Computed values

When the reaction MoO2(acac)2(g) + CH3CH2OH(g) → Mo(s) + 5 CH2CHOH(g) + 2 CO(g) (acac: acetylacetonate) is calculated with ωB97M(2) with measured sublimation enthalpies (remark: the same calculation in ωB97M-V missed its lab check), the enthalpy change of the reaction at 298 K is 6.88 eV.
When a Cu interstitial (Cuᵢ) in α-aluminum(III) oxide [R3̄c] (charge 0, spin 1/2, about C1 symmetry, nucleus: Cu with 6 O at 2.01 to 2.35 Å and 2 Al at 2.12 to 2.28 Å, part of the defect, 2.12 Å from the atom with the most spin) is calculated with r²SCAN on HSE06 geometries (remark: this charge is never the stable one), the net spin within the atom's Voronoi cell is 0.229 electrons.
When the gas-phase reaction Ti(NEt2)(OMe)3 → TiH(OMe)3 + EtN=CHMe is calculated with PBE0-D3(BJ) (remark: not checked against measurements), the enthalpy of activation, ΔH‡, at T = 298 K for one step is 178.3 kJ/mol and the entropy change from reactants to transition state at 298 K and 1 bar, one step is -27 J/(mol K).
When B_i at the Σ3 (111)[11̄0] STGB in CsCl-type RuAl (areal solute density 1/0.62 nm⁻²) is calculated with GGA-PBEsol (remark: not checked against measurements), the E_seg at the most stable site, relative to a bulk RuAl interstitial site (negative = bound) is -0.25 eV.
We ran r²SCAN on molecular O₂ at an interstitial site in a-In₂O₃ (q = 0, O₂ (triplet), no M–O bonds (M = metal)) (remark: a learned potential made the glass) and found that its O–O bond length is 1.208 Å, its highest local vibrational mode frequency of the defect (harmonic, frozen host) is 1543 1/cm and its Bader charge averaged over those O atoms is -0.07 e.
We ran harmonic transition-state theory on rev-vdW-DF2 on on Ir(111), the step Ir(CH₃NC(CH₃)NCH₂)(a) → Ir(a) + CH₃NC(CH₃)NCH₂(a) (remark: this method missed its lab check on barriers) and found that its log10 of the forward rate constant in s⁻¹ at 200 °C is 2.7, its log10 of the forward rate constant in s⁻¹ at 300 °C is 4.2, its log10 of the forward rate constant in s⁻¹ at 400 °C is 5.4 and its log10 of the reverse rate constant in s⁻¹ at 300 °C, per site at unit coverages is 5.3.
We ran optB88-vdW//r²SCAN+rVV10 on the reaction [C5HF6O2]* + Ru(tmm)(CO)3 → [C5HF6O2]Ru(tmm)(CO)2* + CO (Ru(tmm)(CO)3 = tricarbonyl(trimethylenemethane)ruthenium) at a full inhibitor layer of hexafluoroacetylacetone (enol) (bound by Hhfac → C5HO2F6* + ½ H2; 2.7 per nm²) on clean Cu(111) (slab cell with a surface area of 1.48 nm²) (remark: not checked against measurements; an unconfirmed saddle) and found that its ΔETS (vs. separated reactants) is 1.77 eV and its transition-state energy relative to the adsorbed state is 2.30 eV.
We ran r²SCAN+rVV10 on the band of the Al-N stretch of NH2 bonded to Al (mixed with the rock of NH2 bonded to Al; motion of the slab's own bonds; the higher in wavenumber of 2 such; one mode per cell) at the reacting site before the step N-H* + Hf(NMe2)4 → N-Hf(NMe2)3* + HNMe2 on NH₂/H-terminated AlN(101̄0) (one NH₂ on each surface Al, one H on each surface N) (A_cell = 0.9 nm²) and found that its harmonic vibrational wavenumber ν̃ is 751 1/cm.
We ran r²SCAN with HSE06 band edges on B on N's site in Si2ON2 [Cmc21] (in the growth that favours it most, with chemical potentials relative to the elements of -0.45 eV for B and -2.3 eV for N) (remark: not checked against measurements) and found that its formation energy at the VBM for charge state +2 is 2.40 eV, its formation energy at the VBM for charge state +1 is 3.02 eV, its formation energy at the VBM for charge state 0 is 3.68 eV, its formation energy at the VBM for charge state -1 is 6.83 eV, its formation energy at the VBM for charge state -2 is 12.03 eV and its defect formation energy at mid-gap is 3.53 eV.
When the etch step *HfCl3 + HF(g) → *HfCl3-F + H (on 1 O) (HF splitting its H-F bond) on chlorinated m-HfO₂(1̄11), terminal Cl 2.3 nm⁻², bridging Cl 6.9 nm⁻² (A = 1.31 nm² per surface cell) is calculated with r²SCAN+rVV10 (remark: includes the strain of a crowded layer), the zero-point energy correction to the activation barrier, relative to the adsorbed state is -0.06 eV, the change in zero-point energy from the separated reactants to the transition state is 0.00 eV, the ΔZPE_ads (before reaction) is 0.06 eV and the zero-point contribution to the reaction energy, referenced to the separated reactants and taken to the product is 0.10 eV.
We ran RPBE//rev-vdW-DF2 on the TiSi₂(131) surface step SiH₂(ad) → SiH(ad) + H(ad) (Strukturbericht C54, Si/Ti-terminated, cell edges a < b < c) and found that its forward barrier Ea,fwd, referenced to the adsorbed reactant is 0.32 eV.
When the reaction Si-N + HF → Si-F + H-N of one molecule with one Si-N bond in Si₂₈B₂₄N₅₄C₈H₁₀ model of amorphous SiBCN with 8 at.% hydrogen (at one 1.8 Å bond picked for a low transition state, with the attacked Si bonded to 3 N and 1 C, and the leaving N to 3 Si at angles of 100° and 107° to the bond, with the molecule beside it, before it reacts) is calculated with r²SCAN+rVV10 (remark: the glass is a bond-switching model), the Si–N distance (attacked atom to leaving atom) is 1.83 Å, the distance of the molecule's fluorine atom from the attacked silicon atom is 3.55 Å, the separation of the migrating hydrogen from the molecule-derived fluorine is 1.01 Å and the distance between the leaving N and the transferred H is 1.53 Å.
When H₂S adsorbed on bare θ-TaN(0001), ending in Ta (coverage 1.12 per nm², reacted: split into S (on Ta) and 2 × H (on Ta), 2 S-H bonds opened) is calculated with RPBE (remark: the same calculation in r2SCAN+rVV10 missed its lab check; the surface is metastable, as it has a lower form; other products may be lower), the energy change on reactive adsorption of the gas-phase molecule (negative if exothermic) is -5.66 eV.
When the reaction Si-H* + BuSH → Si-SBu* + H2 (BuSH = butanethiol) on SiO₂(101) in the α-cristobalite phase functionalized with Si-H groups at 4.9 nm⁻² (at a gas pressure of 10 Pa, in a 1.63 nm² simulation cell) is calculated with transition-state theory on ωB97M-V//r²SCAN+rVV10 (remark: not checked against measurements), the log10(k_des/s⁻¹) of the gaseous product at 250 °C is 11.2.
We ran r²SCAN + one-dimensional multiphonon theory with HSE06 coupling on Re substituting for Ga (Re_{Ga}) in monoclinic indium gallium zinc oxide [P2/m] (ordered cations, spin moment of 0 μB in the +4 charge state and 1 μB in the +3 charge state) (remark: one charge would lose its carrier to a band; from an extrapolated curve; other routes probably dominate; such values missed their lab check badly, and real capture can be far faster) and found that its electron capture cross-section σn at 300 K via direct multiphonon emission, defect charge q = +4 before capture is 8.6e-19 cm².
We ran PBEsol on rescaled r²SCAN geometries on orthorhombic molybdenum hemicarbide [Pbcn] and found that its ΔHf is -0.20 eV atom⁻¹. Experimentally, it has a formation enthalpy of -52.3 kJ/mol (orthorhombic, 298 K).